- an antiparallel bilayer of Sb2Te3 sliding from AbCaB CbAcB to AbCaB AcBaC stacking, sites lettered from the bottom, anions in capitals: r²SCAN+rVV10 (remark: not checked against measurements) shear domain wall energy (Frenkel-Kontorova model) 0.874 eV/nm, line energy of a tensile domain wall in the Frenkel-Kontorova model 1.432 eV/nm, width of a tensile domain wall in the Frenkel–Kontorova model 5.97 nm